wurtzite AlN [P63mc], Si on Al's site next to Y on Al's site, charge 0, spin 1/2, about C1 symmetry, nucleus: Al with 4 N at 1.87 to 1.90 Å, 3.13 Å from the atom with the most spin by HSE (remark: the isotropic part lacks core polarization) -> isotropic ²⁷Al hyperfine coupling a 33.8 MHz, axial ²⁷Al hyperfine coupling b (A∥ = a + 2b) 1.85 MHz